amorphous 2:1:2 indium-gallium-zinc oxide, Ga atom (bonded to 4 O; to 5 O without the defect; 2.14 Å from the defect) at an O vacancy (charge 0; the missing O was bonded to 2 In and 1 Ga; nearest metals In at 1.5 Å, In at 2.0 Å, Ga at 2.1 Å, Ga at 3.2 Å and Zn at 3.4 Å)
functional: LAK on r2SCAN geometries
remark: such values missed their lab check; a learned potential made the glass
nuclear quadrupole coupling constant C_Q of ⁷¹Ga: 18.9 MHz

Na-doped ZnSe (F-43m, 6.25% of Zn sites substituted, 1.4×10²¹ cm⁻³), non-SOC calculation, ordered array of neutral impurities, host at its undoped r2SCAN lattice constants
functional: HSE06 on r2SCAN geometries
remark: not checked against measurements
number of free holes per dopant atom: 1
computed bandgap of the undoped material: 2.377 eV

hydroxyl-covered wurtzite-type ZnO(0001) bearing 5.6 bridge-bonded OH groups per square nanometer, surface Zn atom (bonded to 3 O, and to N of the adsorbate; 1.2 Å below the adsorbate-free surface's top heavy atom) beside intact adsorbed NH3, surface coverage 0.92 nm⁻²
functional: HSE06 ΔSCF on r2SCAN+rVV10 geometries
remark: the slab has an unscreened polarization field; the slab's own field lowers the top's lines by roughly 0.2 eV against the substrate's; its calibration, in a metal, may not carry over; a bond of the surface opens
Zn 2p3/2 core ionization energy (relative to the vacuum level of the surface with no adsorbate, calibrated using one experimental peak): 1024.56 eV

solid Fe(C13H9)(C5H5) (C13H9 has SMILES c1ccc2c(c1)cc1cccc[c-]12), molecular crystal, space group Cmc21, 2 formula units per primitive cell
functional: rev-vdW-DF2
remark: this method missed its lab check on differences between like compounds; probably too high, as the crystal has no thermal expansion or disorder; a very soft mode may overstate the entropy and pressure
molar sublimation entropy Δ_subS_m(298 K, 1 bar): 212 J/(mol K)

m-HfO2(-111) surface with mixed hydroxylation, 2.3 bridging and 2.3 terminal OH per nm², reaction O-H* + O-Ga(OH)2* → (O)2Ga(OH)* + H2O (condensation; following O-H* + GaMe3 → O-GaMe2* + CH4 and then O-GaMe2* + H2O → O-GaMe(OH)* + CH4 and then O-GaMe(OH)* + H2O → O-Ga(OH)2* + CH4; the grafted Ga is bonded to one O and one OH of the surface), 1.31 nm² simulation cell
functional: rev-vdW-DF2//r2SCAN+rVV10
remark: not checked against measurements
forward reaction barrier, Ea,fwd: 1.22 eV
reverse activation energy from the adsorbed products: 0.29 eV
maximum uphill energy along the full pathway through desorption, from any state to any later one: 1.96 eV

In2O3(111) (bixbyite, Ia-3, fluorinated surface, 3.4 F/nm²), ligand transfer F* + SiCl3(CH3) → Cl* + SiFCl2(CH3), which hands Cl to a top In atom (originally bonded to 3 O and 3 F), in-plane supercell area: 1.78 nm2
functional: transition-state theory on rev-vdW-DF2//r2SCAN+rVV10
remark: r2SCAN+rVV10 missed its lab check on barriers; the reagent may bind far more strongly at the surface's O
log10 of the first-order rate constant in s⁻¹ for reaction of the adsorbed reactant at 150 °C: 1.1
log10 of the first-order rate constant in s⁻¹ for reaction of the adsorbed reactant at 250 °C: 3.1
log10 of the first-order rate constant in s⁻¹ for reaction of the adsorbed reactant at 350 °C: 4.4

AlClF2 surface species on a Ni2Al3(10-11) slab with aluminum termination
functional: rev-vdW-DF2
remark: this method missed its lab check
chemisorption or physisorption energy (negative if bound): -2.58 eV
formation energy w.r.t. Al(s) + HCl(g) + HF(g) + H2(g): -6.07 eV

second transition state in the aqueous cleavage of the Si-O bond of Si(CH3)2(OH)-OSiH3 (a cluster model of a low-k organosilicate) by HF with HCl, 3 further explicit waters, etchant at 1 mol/L, its parts already together, associative path; at this point: H transfer
functional: B3LYP-D4/C-PCM
r(Si–O_leaving): 1.767 Å
imaginary-mode frequency νi (magnitude): 422 cm-1

zinc-blende Si0.5Ge0.5, Au_Si defect, alloy with ordered site occupancies, energetically preferred defect structure taken separately for each charge
functional: DD-r2SCAN
remark: the spin is unsure; not checked against measurements
(0/+) CTL above the VBM: 0.22 eV
pressure coefficient of the (+1/0) charge transition level with respect to the valence band edge: 0 meV/GPa
pressure coefficient of the (+1/0) transition level relative to the conduction band, as depth below the CBM: -16 meV/GPa

amorphous SiO2 with 4.1 OH per nm², band of the symmetric C-H stretch of CH2 bonded to two C (one mode per cell) at the reacting site before the step O-H* + O-Ru(EtCp)* → (O)2Ru* + EtCpH (earlier: Ru(EtCp)(dmpd) binds at O-H and loses dmpd as Hdmpd; dmpd = 2,4-dimethylpentadienyl), 1.5 nm² cell
functional: DFT (PBEsol)
remark: not checked against measurements; one small patch, and a learned potential made the glass
infrared band strength per cell for out-of-plane polarisation: 6.4 km/mol

amorphous In-Ga oxide (In:Ga = 3:1), O atom (bonded to 4 In; 2.83 Å from the defect) at an O vacancy holding one H (charge +1; as H on metal; the missing O was bonded to 4 In; nearest metals In at 1.9 Å, In at 2.3 Å, In at 2.6 Å, In at 2.8 Å and In at 3.3 Å)
functional: HSE06 on r2SCAN geometries
remark: such values missed their lab check; a learned potential made the glass; the sign means little, as η is near 1
¹⁷O quadrupole coupling C_Q (eQV_zz/h): 3.52 MHz

alpha-Al2O3, Re_Al defect, charge +2, spin 1, about C1 symmetry, nucleus: O with 1 Re at 1.90 Å and 3 Al at 1.90 to 2.11 Å, 1.9 Å from the atom with the most spin
functional: DD-PBE0 on HSE06 geometries
¹⁷O isotropic hyperfine coupling constant: -1.32 MHz
anisotropic ¹⁷O hyperfine coupling constant b (A∥ = a + 2b): -6.34 MHz
Voronoi spin population of the atom: 0.086 electrons

c-SrTiO3:Sn (Pm-3m) with Sn_Ti on 12.5% of Ti sites, 2.1×10²¹ cm⁻³, non-SOC calculation, ordered array of neutral impurities, host at its undoped r2SCAN lattice constants
functional: HSE06 on r2SCAN geometries
remark: not checked against measurements; forms that distort the whole host were lower
number of free carriers each dopant contributes to the host bands: 0.00
computed doped-supercell band gap (filled to empty bands, sampled k-points): 3.444 eV

ZnGaInO4 (P2/m), O_i–Al_Ga center, no cation disorder, net spin moment per supercell 0 μB in charge state +2 and 1 μB in charge state +1
functional: DFT (r2SCAN)
remark: the carrier changes its orbital on the way; one charge would lose its carrier to a band; one vibration describes it poorly; such barriers missed their lab check, and real ones can be far lower
classical hole capture barrier at charge +1 from the configuration coordinate diagram: 1.40 eV

ordered Ga0.125Al0.875N (Cm), Ba_Al defect, alloy with ordered site occupancy, 2a crystallographic site with 4 adjacent nitrogen atoms, 1.90 Å away on average
functional: DD-RSH-CAM
nearest-neighbor Ba-N distance (charge state +3): 2.37 Å
displacement of Ba from the lattice site in charge state +3: 0.02 Å
nearest-neighbor Ba-N distance (charge state +2): 2.36 Å
displacement of Ba from the lattice site in charge state +2: 0.14 Å
nearest-neighbor Ba-N distance (charge state +1): 2.34 Å
displacement of Ba from the lattice site in charge state +1: 0.18 Å

methanol/Nb(110) adsorption system with a clean substrate surface, coverage 0.81 per nm², reacted: split into CH3O (on Nb) and H (on Nb), 1 O-H bond opened
functional: rev-vdW-DF2
remark: the same calculation in r2SCAN+rVV10 missed its lab check; other products may be lower
adsorption energy of the reacted state relative to the gas-phase molecule (negative if exothermic): -3.14 eV

Si30B8O72 model of borosilicate glass with four B for every 15 Si, reaction B-O + HCl → B-Cl + H-O of one molecule with one B-O bond, reaction at the bond whose TS lies lowest of those examined
functional: rev-vdW-DF2 on r2SCAN+rVV10 geometries
remark: barely checked against measurements; the glass is a bond-switching model; probably about 0.2 eV too low, to judge by coupled cluster on molecules; the attacked bond doesn't fully break
E_act with respect to the molecule's most favorable state next to the bond: 0.90 eV

a 4-layer stack of WSe2 in AbA CaC AbA BcB stacking, sites lettered from the bottom, anions in capitals
functional: optB86b-vdW
remark: not checked against measurements; sensitive to the choice of valence shells
interlayer E_bind (per interface): 24.79 meV/Å^2

bare θ-TaN(0001), ending in Ta, C atom (in C3H7O; bonded to 3 H and C; one of 2 alike) of reacted iPrOH (split into C3H7O (on Ta) and H (on Ta)), surface coverage 1.12 nm⁻²
functional: r2SCAN ΔSCF on r2SCAN+rVV10 geometries
remark: not checked against measurements; the surface is metastable, as it has a lower form; other products may be lower
core-level C 1s binding-energy shift (relative to C bonded to 3 H and C in gaseous iPrOH, a mean over 2 such atoms, after adding the adsorbate-free surface's work function): -0.71 eV
initial-state part of the C 1s shift (relative to C bonded to 3 H and C in gaseous iPrOH, a mean over 2 such atoms, after adding the adsorbate-free surface's work function): 1.48 eV
final-state (screening) part of the C 1s shift (relative to C bonded to 3 H and C in gaseous iPrOH, a mean over 2 such atoms, after adding the adsorbate-free surface's work function): -2.19 eV

cassiterite (SnO2), Li_i defect, defects of charge +1 at 1 × 10²⁰ cm⁻³, no scattering by free electrons or holes
functional: PBEsol (partly with r2SCAN force constants) + T-matrix and Boltzmann transport
remark: the same calculation in r2SCAN missed its lab check on dopants that give free carriers; the defect's scattering is probably a little low
average inverse relaxation time for phonon-defect scattering at 1.5 THz (force-constant change ΔK only): 0.90 ns⁻¹
average inverse relaxation time for phonon-defect scattering at 2 THz (force-constant change ΔK only): 4.2 ns⁻¹
average inverse relaxation time for phonon-defect scattering at 3 THz (force-constant change ΔK only): 30 ns⁻¹
average inverse relaxation time for phonon-defect scattering at 4 THz (force-constant change ΔK only): 23 ns⁻¹
average inverse relaxation time for phonon-defect scattering at 6 THz (force-constant change ΔK only): 35 ns⁻¹
average inverse relaxation time for phonon-defect scattering at 8 THz (force-constant change ΔK only): 92 ns⁻¹

AlN, Zr_Al–S_N center, charge 0, spin 1, about C3v symmetry, nucleus: Zr with 4 N at 2.12 to 2.46 Å and 1 S at 2.43 Å, part of the defect and with the most spin
functional: DD-PBE0 on HSE06 geometries
remark: hardly checked against measurements for such a metal; much of the isotropic part may be the PAW potential's error; the isotropic part is numerically unsure by about 3 MHz; the orbital term is left out, and may be large; the isotropic part lacks core polarization
isotropic hyperfine parameter a for zirconium-91: 79.4 MHz

the aqueous cleavage of the Ge-O bond of Ge(GeH3)(OH)2-OGeH3 (a cluster model of germanium's native oxide) by H2O2 (keeping its O-O bond), 3 further explicit waters, etchant at 1 mol/L, associative path
functional: ωB97M-V/C-PCM//B3LYP-D4
remark: this method missed its lab check
G_rel of the reactant complex (RC) at 25 °C, with the infinitely separated reactants set to zero: 19.1 kJ mol⁻¹
G(first intermediate, adduct) − G(separated reactants) at 25 °C: 76.3 kJ mol⁻¹
ΔG of the second intermediate vs. separated reactants (adduct, 25 °C): 37.0 kJ mol⁻¹
relative Gibbs energy of the post-reaction complex (25 °C, separated reactants as zero): 29.4 kJ mol⁻¹

monoanion [Ce(C2H4O7P2)(H2O)4]⁻ in water solution, roughly pentagonal bipyramidal, doublet, ligand bound by 3 phosphoryl O, protonated at alcohol O; ligand, in any protonation state: 1-hydroxyethane-1,1-diphosphonate
functional: B3LYP-D4/C-PCM with no outer waters
minimum bond length between Ce and the ligand's phosphoryl O: 2.345 Å
longest Ce–O(phosphoryl) bond length: 2.566 Å
shortest Ce–O(water) distance: 2.600 Å
longest Ce–OH2 bond length: 2.643 Å

interstitial B at the metastable form of the coincidence interface of RuAl(110) with O-terminated α-quartz SiO2(0001), most stable interstitial site that displaces no host atom, one solute atom per 1.26 nm², matched at 10:6 surface cells, rotated by 0°, SiO2 strained by 1.1% and -1%
functional: DFT (r2SCAN)
remark: not checked against measurements; an idealized interface, with no sites tried inside the SiO2; the partner has distorted; the clean interface may be only metastable; it's nearly two separate defects in one place; may depend strongly on the coverage; may not be fully relaxed; the host has moments that may be an artifact; the interface was relaxed in a higher electronic state
segregation energy, E_seg, with the solute at an interstitial site in bulk RuAl as reference (negative for attraction): -1.59 eV

AlH(CH3)2 on the CO-modified RuAl(100) slab (aluminum termination, initial CO surface density 11.2 per nm²), periodic surface cell of 1.07 square nanometres
functional: RPBE//rev-vdW-DF2
remark: the same calculation in rev-vdW-DF2 missed its lab check on clean surfaces; an adsorbed state may be short-lived; it binds differently on the clean surface
shift in adsorption energy vs. the clean surface (positive if weaker): 1.43 eV

wurtzite GaN with Mg on 4.17% of the cation sites and Ta on 2.08% of the cation sites, stress-free, one quasi-random Ga45Mg2TaN48 cell, uniform polarization reversal through the layered hexagonal structure
functional: DFT (r2SCAN)
remark: not checked against measurements
activation barrier for ferroelectric switching: 438.8 meV per formula unit
energy difference between the reversed and initial states at fixed dopant positions: 0.4 meV per formula unit
Ps = ΔP/2 along the c axis: 131.9 μC/cm2

aq. Br2 oxidation of InCl2(H2O)-NH2 (In-N bond, InN cluster model), 3 more waters included explicitly, 1 mol dm⁻³ etchant, oxidation proceeds stepwise
functional: ωB97M-V/SMD//B3LYP-D4
remark: this method missed its lab check; rough, as its top isn't a saddle; the metal has fewer neighbors than in many solids, so may react far more easily than its film; the metal may hold too few waters; ωB97M-V's barriers on metals are below measured ones
overall free-energy barrier ΔG‡ (25 °C, largest climb from the reactants or any earlier minimum): 69.8 kJ mol⁻¹
log10 of the Eyring rate constant per bond (s⁻¹) at 25 °C and 1 M etchant: 0.6

beta-Si3N4 (P63/m), interstitial P, charge +2, 1 unpaired electron, no free-carrier scattering, 1e20 defects/cm³, 300 K, relaxation-time approximation
functional: PBEsol (partly with r2SCAN force constants) + T-matrix and Boltzmann transport
remark: the same calculation in r2SCAN missed its lab check on dopants that give free carriers; the defect's scattering is probably a little low; leaves out scattering by the defect's spin or reorientation; this method makes the pure crystal's conductivity far too high
phonon frequency at 50% cumulative lattice thermal conductivity: 3.8 THz
phonon mean free path (MFP) at which cumulative κ reaches 50% of the total: 170 nm

SiH3N(CH3)2 adsorbed on Si-terminated CoSi2(111) carrying 4.0 preadsorbed C5H5 per nm², periodic surface cell of 1.49 square nanometres
functional: rev-vdW-DF2
remark: this method missed its lab check on clean surfaces; an adsorbed state may be short-lived; the layer has a lower arrangement that the search missed; the clean surface's cell may differ in width; it binds differently on the clean surface
shift in adsorption energy vs. the clean surface (positive if weaker): 0.48 eV

W on the Hf site with a neighbouring S vacancy in a free-standing 1T-HfS2 monolayer
functional: r2SCAN+rVV10
remark: depends on the cell's size; not checked against measurements
formation energy when neutral (from bcc W, hcp Hf and α-S): 7.66 eV

H–acac bond cleavage in adsorbed Hacac to give acac* and H* on the (100) face of Ir, Hacac: acetylacetone (enol), acac: acetylacetonate
functional: RPBE//rev-vdW-DF2
ETS − EIS, with the adsorbed reactant as initial state: 0.84 eV
TS energy vs. gas-phase reactant: 0.47 eV

the aqueous cleavage of the Si-Ge bond of Si(GeH3)(OH)2-GeH3 (a cluster model of SiGe) by HF, 2 further explicit waters, etchant at 1 mol/L, associative path
functional: ωB97M-V/SMD//B3LYP-D4
remark: this method missed its lab check
ΔE_elec of the reactant complex vs. separated reactants: -35.6 kJ mol⁻¹
ΔE_elec of TS1 (Si–F formation, 2 H transfers) vs. separated reactants: -1.2 kJ mol⁻¹
ΔEel (separated reactants → INT1 adduct): -10.8 kJ mol⁻¹
electronic energy of TS2 (Si-Ge bond cleavage) relative to the separated reactants: 3.6 kJ mol⁻¹
electronic energy of IM2 (bond cleaved, new group attached to the centre) with respect to the isolated reactants: -3.7 kJ mol⁻¹
third transition-state electronic energy for 2 hydrogen transfers, referenced to infinitely separated reactants: 5.4 kJ mol⁻¹